compound  space group  system  method  remark  result
B4C  Cm  Ge on C's site, on the 2a site with 6 B neighbours at a mean 1.74 Å  DFT (r2SCAN)  -  shortest Ge–B separation, defect charge 0 1.84 Å; off-center distance of the Ge dopant, charge state 0 0.20 Å
zinc-blende BP  F-43m  Ge on P's site  DD-RSH-CAM  this charge state isn't settled  shortest Ge–B separation, defect charge +1 2.01 Å; off-center distance of the Ge dopant, charge state +1 0.06 Å; shortest Ge–B separation, defect charge 0 2.03 Å; off-center distance of the Ge dopant, charge state 0 0.03 Å